tetragonal Au1 Ga2 Pd1 [No. 123] / PBEsol / cell volume per atom 15 Å³/atom
NiCo2HfO6 [R3], +0.8% biaxial strain in the (0001) plane / r2SCAN / cell volume per atom 10 Å³/atom
orthorhombic plumbous oxide, uniaxial strain ∥ [001]: -1.6% / CAM-B3LYP / calculated band gap 5.9 eV; vs observed: unstrained PbO (orthorhombic, Pbcm): band gap 2.67 eV (300 K, indirect)
hexagonal Ba1 Rh3 Zn2 [No. 191], (0001) plane strained biaxially by -1.2% / vdW-DF-C09 / cell volume per atom 18 Å³/atom